Q: What does HSE06+D3(BJ) give for the point defect W_Mo (site 3 of 4) in TaMo4Se10 (space group P1, No. 1) (1 in 8)?
A: The substitutional energy is 0.37 eV.

Q: What does PBEsol give for Hf substituting for V in tetragonal scheelite BiVO4 (space group I41/a) (1 in 4)?
A: The substitutional energy is -0.56 eV.

Task: estimate the HSE06 result for the point defect Sb_Te in Pb2SeTe (space group Pmmn, No. 59) (1 in 8) (remark: doubtful: it includes the strain energy of another functional's geometry).
Answer: substitutional energy 1.39 eV

Q: What does r2SCAN give for the point defect Nb_Ti in NiCr2TiO6 (space group R3, No. 146) (1 in 4) (remark: doubtful)?
A: The substitutional energy is 2.38 eV.

Q: What does PBEsol give for the point defect Os_Fe in Ba2RuFeO6 (space group Fm-3m, No. 225) (1 in 4) (remark: not the ground state; doubtful)?
A: The substitutional energy is 0.37 eV.

Task: estimate the PET-OMat-S (machine-learned potential) result for Au substituting for Ag in SrAg3Se3 (space group R-3) (1 in 12).
Answer: substitutional energy 0.29 eV

Task: estimate the r2SCAN+D3(BJ) result for the point defect Hg_In in wolframite indium tantalate (1 in 8) (remark: doubtful: it includes the strain energy of another functional's geometry).
Answer: substitutional energy 5.55 eV

Task: estimate the r2SCAN+D3(BJ) result for the point defect B_Sb in alpha-antimony tritelluride (1 in 14).
Answer: substitutional energy 1.85 eV

Task: estimate the MACE-MPA-0 (machine-learned potential) result for the point defect Li_Ti in hexagonal titanium diboride (1 in 8).
Answer: substitutional energy 3.13 eV

Task: estimate the r2SCAN result for Zn substituting for Mn in Heusler Co2MnGa (space group Fm-3m) (1 in 8).
Answer: substitutional energy 0.74 eV

Q: What does r2SCAN give for the point defect Br_Se in Sc2S2Se (space group Immm, No. 71) (1 in 7) (remark: doubtful)?
A: The substitutional energy is 0.14 eV.

Q: What does r2SCAN give for the point defect Ag_Cu in WPt6Cu (space group P4/mmm, No. 123) (1 in 4)?
A: The substitutional energy is 0.45 eV.

Task: estimate the AM05 result for the point defect Nb_Au in face-centered cubic gold (1 in 27) (remark: doubtful: it includes the strain energy of another functional's geometry).
Answer: substitutional energy 0.49 eV

Q: What does PBEsol give for the point defect Ti_Nb (6-fold site) in LuAlNb2O8 (space group P1, No. 1) (1 in 6) (remark: doubtful: it relaxed to a cell whose proportions differ from the given one's by over 8%)?
A: The substitutional energy is 1.73 eV.

Q: What does HSE06 give for the point defect Ni_Al in Ta3Al2C (space group P4132, No. 213) (1 in 16) (remark: doubtful: it includes the strain energy of another functional's geometry)?
A: The substitutional energy is -0.35 eV.

Task: estimate the OFR2 result for the point defect W_Pt in Ti3Pt (space group Pm-3n, No. 223) (1 in 8) (remark: doubtful: it includes the strain energy of another functional's geometry).
Answer: substitutional energy 3.03 eV

Task: estimate the vdW-DF2 result for Zn substituting for Au (site 4 of 5) in MgAu14Cu (space group P4/mmm) (1 in 28) (remark: doubtful: it includes the strain energy of another functional's geometry).
Answer: substitutional energy -0.29 eV

Task: estimate the optB88-vdW result for the point defect Ti_Zr (site 1 of 3) in HfZr3Sn2N2 (space group P3m1, No. 156) (1 in 12) (remark: doubtful: it includes the strain energy of another functional's geometry).
Answer: substitutional energy 0.27 eV

Task: estimate the MS0 result for the point defect In_Si in reidite (zirconium orthosilicate) (space group I41/a, No. 88) (1 in 10) (remark: doubtful: it includes the strain energy of another functional's geometry).
Answer: substitutional energy 6.47 eV

Task: estimate the r2SCAN+SOC result for the point defect I_Te (site 1 of 2) in Zn4S2SeTe (space group P3m1, No. 156) (1 in 8).
Answer: substitutional energy 1.26 eV

Q: What does r2SCAN+SOC give for the point defect Ga_Pt in ZrPt2Ag (space group I4/mmm, No. 139) (1 in 16) (remark: doubtful: it includes the strain energy of another functional's geometry)?
A: The substitutional energy is 1.14 eV.

Task: estimate the PBEsol result for the point defect Zn_Cu in AgCu2Ga2 (space group P4/mbm, No. 127) (1 in 12).
Answer: substitutional energy 0.53 eV

Q: What does PBEsol give for the point defect C_N in SrIrBN (space group P4/nmm, No. 129) (1 in 8)?
A: The substitutional energy is 3.69 eV.

Q: What does LAK give for the point defect Cl_S in Ag3VSSe3 (space group R3m, No. 160) (1 in 4) (remark: doubtful: it includes the strain energy of another functional's geometry)?
A: The substitutional energy is -0.48 eV.

Q: What does r2SCAN+D3(BJ) give for the point defect Te_Se in Zr3S5Se (space group P1, No. 1) (1 in 4)?
A: The substitutional energy is 0.91 eV.

Q: What does PBEsol give for the point defect In_Hf (site 2 of 2) in Ba4Hf3S10 (space group I4/mmm, No. 139) (1 in 6)?
A: The substitutional energy is 4.57 eV.

Task: estimate the r2SCAN result for Ge substituting for P (site 2 of 2) in B2PSb (space group R3m) (1 in 18) (remark: doubtful).
Answer: substitutional energy 0.72 eV

Q: What does r2SCAN give for the point defect Sr_Ba (12-fold site) in tI32-BaGe3 (1 in 8)?
A: The substitutional energy is 0.23 eV.

Task: estimate the PET-OMat-S (machine-learned potential) result for the point defect Zr_Hf in Ca3HfPd4 (space group P4/mmm, No. 123) (1 in 4).
Answer: substitutional energy 0.11 eV

Q: What does HSE06 give for the point defect Sb_Cu in copper zinc silicon selenide (space group Pmn21, No. 31) (1 in 8) (remark: doubtful: it includes the strain energy of another functional's geometry)?
A: The substitutional energy is 2.96 eV.

Q: What does AM05 give for the point defect Rh_Si in B20 cobalt monosilicide (space group P213, No. 198) (1 in 16) (remark: doubtful: it includes the strain energy of another functional's geometry)?
A: The substitutional energy is 2.81 eV.

Task: estimate the r2SCAN result for the point defect Cd_Ga (next to 6 Ga and 6 Ti) in Ti3TaGa2N2 (space group P3m1, No. 156) (1 in 8).
Answer: substitutional energy 1.12 eV